Computed values

| formula | case | method | remark | result |
|---|---|---|---|---|
| Rh(CH3NC(CH3)NCH2)(CO)2 adsorbed on Rh(111) precovered with 23.5 B per nm² | 1.57 nm² cell | r2SCAN+rVV10//rev-vdW-DF2 | the same calculation in rev-vdW-DF2 missed its lab check on clean surfaces; the surface itself rearranges; the layer rearranges into a lower form than its reference; an adsorbed state may be short-lived; the search may have missed a lower arrangement of the layer; the slab's lower magnetic state isn't used | formation energy relative to Rh(s), CH4(g), NH3(g), H2O(g) and H2(g) 6.78 eV |
| CH3C(O)CHC(O)CO adsorbate on Cu(111) | - | r2SCAN+rVV10//rev-vdW-DF2 | the same calculation in rev-vdW-DF2 missed its lab check | formation energy E_f with respect to gaseous CH4, H2O and H2 7.97 eV |
| F_i defect in amorphous Ga-Zn oxide, cation ratio Ga:Zn = 2:1 | at a site where it rests at charge -1 as a fluoride ion, with F bonded to Ga at 1.93 Å, Ga at 1.99 Å, Fermi level at the conduction band minimum, against ½F2 | HISS | a learned potential made the glass; not checked against measurements; one site in one model | defect formation energy, q = -1 -4.10 eV |
| interstitial H near the interface of amorphous Al2O3 on amorphous InGa3Zn2O8 | 1.5 Å into the amorphous InGa3Zn2O8 from interface 2, bonded to 1 O at charge +1, bonded to 1 Al + 1 Zn at charge -1, Fermi level at the VBM of amorphous InGa3Zn2O8, against H2 molecules | HISS | one site in one model; not checked against measurements | formation energy (q = +1) -3.89 eV; formation energy (q = -1) 4.82 eV |
| RhH adsorbed on Si-terminated MnP-type RhSi(011) (axes b < a < c) | - | rev-vdW-DF2 | this method missed its lab check | formation energy from bulk Rh and gaseous H2 0.23 eV |
| SiHOC(CH3)(CHC(CH3)(O)) adsorbed on Mo(111) | - | rev-vdW-DF2 | this method missed its lab check | formation energy with CH4(g), H2O(g), SiH4(g) and H2(g) as reference species 0.79 eV |
| CCHCHCHCHCC adsorbate on Ru(10-15) | - | r2SCAN+rVV10//rev-vdW-DF2 | the same calculation in rev-vdW-DF2 missed its lab check | formation energy with CH4(g) and H2(g) as reference states 6.61 eV |
| N_O in amorphous In-Ga-Zn-O (In:Ga:Zn = 1:3:2) | at an O site originally bonded to Ga at 1.87 Å, In at 2.07 Å, In at 2.07 Å, Fermi level at the conduction band minimum, against ½N2 and ½O2 | DFT-HSE06 | a learned potential made the glass; not checked against measurements, and a related check on crystals missed; one site in one model | defect formation energy, q = +1 6.56 eV; defect formation energy, q = -1 4.00 eV |
| CNC(CH3)NCHO adsorbate on Ir(111) | - | r2SCAN+rVV10//rev-vdW-DF2 | the same calculation in rev-vdW-DF2 missed its lab check | formation energy with CH4(g), NH3(g), H2O(g) and H2(g) as reference species 5.07 eV |
| O vacancy occupied by two H in amorphous In-Zn oxide with In:Zn = 1:2 | mean over sites, Fermi level at the conduction band minimum, against ½O2 and ½H2 | HISS | a learned potential made the glass; not checked against measurements | defect formation energy, q = +2 2.78 eV; defect formation energy, q = 0 3.60 eV |
| O vacancy close to the interface of polar 4H-SiC surfaces with nitrided SiO2 | 5.4 Å into the amorphous SiO2 from interface 2, the C face, (000-1), of 4H-SiC against nitrided SiO2, at a site bonded to 2 Si, Fermi level at the VBM of 4H-SiC, against O2 molecules | DFT-r2SCAN | one site in one model; not checked against measurements | formation energy (q = 0) 5.94 eV |
| CH3CH2CH adsorbed on the (131) surface of C54-phase TiSi2 with mixed Si/Ti termination (lattice parameters a < b < c) | - | rev-vdW-DF2 | this method missed its lab check | formation energy with CH4(g) and H2(g) as reference states 1.27 eV |
| SiHI2 adsorbed on the Si-terminated CoSi2(111) surface | - | optB88-vdW//rev-vdW-DF2 | the same calculation in rev-vdW-DF2 missed its lab check; some starts fell apart, so it may be short-lived | formation energy E_f with respect to gaseous HI, SiH4 and H2 -2.69 eV |
| SiH3SiH2SiH2 adsorbed on Si-terminated IrSi(011) (axes b < a < c) | - | RPBE//rev-vdW-DF2 | the same calculation in rev-vdW-DF2 missed its lab check; an adsorbate has partly split; some starts fell apart, so it may be short-lived | formation energy with SiH4(g) and H2(g) as reference states -0.97 eV |
| interstitial oxygen in amorphous indium gallium zinc oxide (In:Ga:Zn = 1:1:4) | at a site where it rests at charge 0 as a peroxide ion, with O bonded to Zn at 2.00 Å, In at 2.23 Å, and O bonded to Zn at 1.97 Å, Zn at 1.98 Å, Fermi level at the conduction band minimum, against ½O2 | DFT-r2SCAN | a learned potential made the glass; not checked against measurements, and a related check on crystals missed; a single hole may be bound too weakly; one site in one model; includes a lasting rearrangement of the glass; a lower form of another sort isn't counted | defect formation energy, q = -1 -0.13 eV |
| Cl_O in amorphous In-Ga-Zn-O (In:Ga:Zn = 2:2:1) | mean over sites, Fermi level at the conduction band minimum, against ½Cl2 and ½O2 | DFT-HSE06 | a learned potential made the glass; not checked against measurements; some of its traps are shallow in r2SCAN, and may ionise in a larger cell | defect formation energy, q = -1 3.22 eV |
| N(CH3)2 adsorbed on the Si-terminated TaSi2(10-12) surface | - | RPBE//rev-vdW-DF2 | the same calculation in rev-vdW-DF2 missed its lab check | formation energy E_f with respect to gaseous CH4, NH3 and H2 1.83 eV |
| interstitial oxygen in amorphous indium gallium zinc oxide (In:Ga:Zn = 2:3:1) | at a site where it rests at charge 0 as a peroxide ion, with O bonded to Ga at 1.89 Å, In at 2.37 Å, and O bonded to Ga at 1.94 Å, In at 2.20 Å, Fermi level at the conduction band minimum, against ½O2 | HISS | a learned potential made the glass; not checked against measurements, and a related check on crystals missed; a single hole may be bound too weakly; one site in one model | defect formation energy, q = -1 0.21 eV |
| SiHN(CH3)2 on Ru/Si-terminated RuSi(110) (CsCl prototype) | - | r2SCAN+rVV10//rev-vdW-DF2 | the same calculation in rev-vdW-DF2 missed its lab check | formation energy with CH4(g), NH3(g), SiH4(g) and H2(g) as reference species 0.28 eV |
| amorphous gallium zinc oxide (1:5 Ga:Zn) with one O replaced by Cl | at an O site originally bonded to Zn at 1.96 Å, Zn at 2.00 Å, Zn at 2.02 Å, Zn at 2.03 Å, Fermi level at the conduction band minimum, against ½Cl2 and ½O2 | DFT-HSE06 | a learned potential made the glass; not checked against measurements; one site in one model; the ion has left its site, so it's more like an interstitial near a neutral vacancy | defect formation energy, q = -1 3.35 eV |
| c-[C(CHCH)CHCHCHCH] adsorbed on RuAl(100) with Al termination | - | RPBE//rev-vdW-DF2 | the same calculation in rev-vdW-DF2 missed its lab check | formation energy with CH4(g) and H2(g) as reference states 9.03 eV |
| Cl interstitial defect in amorphous InGaZnO4 | at a site where it rests at charge -1 as a chloride ion, with Cl bonded to Zn at 2.42 Å, In at 2.95 Å, In at 2.96 Å, Fermi level at the conduction band minimum, against ½Cl2 | DD-PBE0 | a learned potential made the glass; not checked against measurements; one site in one model | defect formation energy, q = -1 -0.63 eV |
| F on O's site in amorphous In-Ga oxide (In:Ga = 3:1) | at an O site originally bonded to Ga at 1.82 Å, In at 2.23 Å, In at 2.24 Å, Fermi level at the conduction band minimum, against ½F2 and ½O2 | DFT-HSE06 | a learned potential made the glass; not checked against measurements; one site in one model | defect formation energy, q = +1 -1.09 eV; defect formation energy, q = -1 1.89 eV |
| Al(CH3)2Cl2 adsorbed on the Al-terminated Al3Ta(110) surface | - | RPBE//rev-vdW-DF2 | the same calculation in rev-vdW-DF2 missed its lab check | formation energy relative to Al(s), CH4(g), HCl(g) and H2(g) -1.71 eV |